## GeBrF (space group P21/m)
r²SCAN+rVV10 shifted to the HSE06 gap results
refractive index at long wavelengths: 2.09
electronic permittivity: 4.37
refractive index at 589 nm: 2.19
birefringence at long wavelengths: 0.435
birefringence at 589 nm: 0.530
Abbe number: 14

## tetragonal SrCoF₄ (space group I4/mcm)
r²SCAN+U shifted to the HSE06 gap results
refractive index at long wavelengths: 1.50
electronic permittivity: 2.26
refractive index at 589 nm: 1.51
birefringence at long wavelengths: 0.004
birefringence at 589 nm: 0.004
Abbe number: 75
measured: SrCoF4 (phase not stated): refractive index 1.492 (at 589 nm, middle principal value)

## monoclinic Rb₂IrTe₃O₁₂ (space group C2/m)
r²SCAN shifted to the HSE06 gap results
refractive index at long wavelengths: 2.11
electronic permittivity: 4.46
refractive index at 589 nm: 1.95
birefringence at long wavelengths: 0.209
birefringence at 589 nm: 0.314
onset of direct absorption at 1 per μm: 1.61 eV

## C26H34Cl4NOPPd (space group P1)
r²SCAN+rVV10 shifted to the HSE06 gap results
refractive index at long wavelengths: 1.77
electronic permittivity: 3.14
refractive index at 589 nm: 1.82
birefringence at long wavelengths: 0.140
birefringence at 589 nm: 0.171
Abbe number: 19

## triclinic C₈H₁₁Br₃Ti (space group P1̄)
r²SCAN+rVV10 shifted to the HSE06 gap results
refractive index at long wavelengths: 1.85
electronic permittivity: 3.44
refractive index at 589 nm: 1.93
birefringence at long wavelengths: 0.034
birefringence at 589 nm: 0.042
Abbe number: 14

## MgVP2O7 (space group C2)
r²SCAN+U shifted to the HSE06 gap results
refractive index at long wavelengths: 1.68
electronic permittivity: 2.81
refractive index at 589 nm: 1.69
birefringence at long wavelengths: 0.012
birefringence at 589 nm: 0.012
Abbe number: 68

## monoclinic ZnAuF₆ (space group P2₁/c)
r²SCAN shifted to the HSE06 gap results
refractive index at long wavelengths: 1.94
electronic permittivity: 3.75
refractive index at 589 nm: 2.15
birefringence at long wavelengths: 0.064
birefringence at 589 nm: 0.129
onset of direct absorption at 1 per μm: 2.30 eV

## Ni2MnSbO6 (space group P1)
r²SCAN+U shifted to the HSE06 gap results
refractive index at long wavelengths: 2.15
electronic permittivity: 4.61
refractive index at 589 nm: 2.26
birefringence at long wavelengths: 0.160
birefringence at 589 nm: 0.202
onset of direct absorption at 1 per μm: 2.55 eV